First-principles data

C(N) (site 2 of 4) in Sc2AlInN4 in Pmm2 (site fraction 1/16) was studied in DFT-LDA (remark: doubtful: the cells may differ in a second way, such as a distortion that only some of them made, so their differences needn't come from the stated change), where its substitution energy equals 4.26 eV.